[GGA-PBEsol] La2YScO6 (R3): volume = 14.8 Å³ per atom
[r2SCAN+D3(BJ)] orthorhombic VOF2 (vanadium oxydifluoride) (Imm2, No. 44): volume = 11.7 Å³ per atom
[SevenNet-0 (machine-learned potential)] tetragonal Ru3Ir2NiAl2 (P4/mmm, No. 123): volume = 13.7 Å³ per atom
[MACE-MPA-0 (machine-learned potential)] orthorhombic MnCo2Ni5 (Fmm2, No. 42): volume = 11.2 Å³ per atom
[GGA-PBEsol] tetragonal Ni5Cu4 (I4/mmm, No. 139): volume = 10.7 Å³ per atom
[GGA-PBEsol] RhCo4 (I4/mmm): volume = 11.2 Å³ per atom
[rev-vdW-DF2] TiSe3 (P21/m): volume = 21.4 Å³ per atom
[GGA-PBEsol] tetragonal RuAl3 (P42/mnm, No. 136): volume = 17.2 Å³ per atom
[GGA-PBEsol] orthorhombic Fe3CoNi2Ge3 (Amm2, No. 38): volume = 12.1 Å³ per atom
[SG4] YPS (P4/nmm): volume = 18.5 Å³ per atom
[r2SCAN+D3(BJ)] monoclinic CaRe2O8 (calcium perrhenate) (C2/m, No. 12): volume = 15.8 Å³ per atom
[PET-OMat-S (machine-learned potential)] tetragonal Ta5Ga3 (I4/mcm, No. 140): volume = 16.9 Å³ per atom
[GFN1-xTB (tight binding)] triclinic Al3GaPAs2Sb (P1, No. 1): volume = 22.9 Å³ per atom
[GGA-PBEsol] La8P3NS3 (R-3m): volume = 26.4 Å³ per atom
[GGA-PBEsol] NaCdSbS3 (C2/c): volume = 22.4 Å³ per atom
[GGA-PBEsol] orthorhombic HfNb2B4 (Immm, No. 71): volume = 10.6 Å³ per atom
[HSE] Hf2ZrTiGe4O16 (Pmm2): volume = 10.7 Å³ per atom
[GGA-PBEsol] trigonal InGa3Al2N6 (P31m, No. 157): volume = 11.6 Å³ per atom
[PET-OMat-S (machine-learned potential)] Li4Al2Ga2Te5Se3 (P1): volume = 27.9 Å³ per atom
[GGA-PBEsol] hexagonal SrCuSb (P63/mmc, No. 194): volume = 25.1 Å³ per atom
[HSE] rhombohedral Ag3AuIn4O8 (R-3m, No. 166): volume = 14.8 Å³ per atom
[SevenNet-0+D3(BJ) (machine-learned potential)] orthorhombic Al2GaP2As (Imm2, No. 44): volume = 21.0 Å³ per atom
[HSE] tetragonal Hf3TiMo4N4 (I4mm, No. 107): volume = 12.7 Å³ per atom
[SevenNet-0 (machine-learned potential)] monoclinic Au5In (P2/m, No. 10): volume = 18.8 Å³ per atom